{"formula": "wurtzite Al0.67Sc0.33N (0001) film sandwiched between short-circuited IrO2-terminated SrIrO3(001) electrodes", "case": "8 cation planes thick, ordered alloy with zigzag chains of the rarer cation, cubic perovskite SrIrO3 strained to fit the film, single domain, polarity named as it started, at the interface that the polarization points away from", "xc": "r2SCAN+rVV10", "remark": "not checked against measurements; the electrode is strained by up to 5.1%; the film didn't stay uniform, so its phase and any polarization are only the starting ones; an electrode reconstructed; an interface reacted; the film reconstructed here", "area-normalised count of contacts from film nitrogen to electrode strontium [per nm²]": 1.2, "d_min(N_film–Sr_electrode) [Å]": 2.54, "avg. contact length, film N to electrode Sr [Å]": 2.54, "area-normalised count of contacts from film scandium to electrode iridium [per nm²]": 10.9, "d_min(Sc_film–Ir_electrode) [Å]": 2.78, "avg. contact length, film Sc to electrode Ir [Å]": 3.12}